Computed values

- a-InGaZnO4, Zn atom (bonded to 5 O; 3.46 Å from the defect) at an O vacancy (charge +2; the missing O was bonded to 1 In and 2 Zn; nearest metals In at 2.2 Å, Zn at 2.4 Å, Zn at 2.5 Å, Ga at 2.7 Å and Ga at 2.8 Å): HSE06 on r²SCAN geometries (remark: such values missed their lab check; a learned potential made the glass) C_Q(⁶⁷Zn) 25.0 MHz